An O atom (bonded to 1 In, 1 Ga and 1 Zn; 2.56 Å from the defect) at an O vacancy holding one H (charge -1; as H on metal; the missing O was bonded to 1 In, 2 Ga and 1 Zn; nearest metals Zn at 1.6 Å, In at 2.0 Å, Ga at 2.3 Å, In at 3.2 Å and Ga at 3.4 Å) in a-InGaZnO4 at a low density of 5.24 g/cm³ was studied in DFT-r2SCAN (remark: such values missed their lab check; a learned potential made the glass; it may ionize in a larger cell; metals trap two of the electrons, and in HSE06 such forms are almost never as stable as charge +1; the sign means little, as η is near 1), where its ¹⁷O NMR quadrupolar coupling parameter C_Q equals -4.99 MHz and its quadrupolar asymmetry equals 0.93.